DFT results

SnGe2SiO8 in Pmmm was studied in DFT (PBE) (remark: without LO-TO splitting), where its highest-frequency Γ mode without LO–TO splitting equals 854 1/cm. MnRu2NiAl4 in Cmmm was studied in RPBE, where its average DOS within approximately ±0.4 eV of the Fermi level equals 0.498 states/eV per atom, its near-E_F spin polarization equals -41.19 % and its maximum atom-resolved spin moment equals 2.147 Bohr magnetons. Within HSE06+D3(BJ), a two-dimensional crystal of GaI3 is found to have an EA of 4.57 eV. Within DFT-LDA, SnIn2Te4 in I-4m2 (remark: doubtful: it includes the strain energy of another functional's geometry) is found to have a heat of formation of -0.15 eV atom⁻¹. Within DFT (r2SCAN), Ge3Ga2Te6 in R3m is found to have an average DOS within approximately ±0.4 eV of the Fermi level of 0.277 states/eV per atom. Sn3ZrC4 in P-43m was studied in HSE06@PBE, where its calculated minimum direct band gap equals 3.081 eV. Within PET-OMAD-S (machine-learned potential), W3TaSi3Ge in Pmm2 ((100) biaxial strain, ε = -1.6%) is found to have a mean atomic volume of 14.8 Å^3/atom. Mo2WN3 in P-3m1 ((0001) biaxial strain, ε = +1.6%) was studied in DFT (PBEsol), where its lattice strain perpendicular to the (0001) planes equals -0.886 %.